Mn₂CuAuSb₂ (Cm, #8) by MACE-MPA-0 (machine-learned potential) => shear modulus (Hill average) 16.70 GPa, Young's modulus (Hill average) 46.05 GPa
NbW (Cmmm, #65) by GGA-PBE => density of states within about 0.2 eV of the Fermi level 0.645 states/eV per atom, mean Fermi velocity 7.193 10⁵ m/s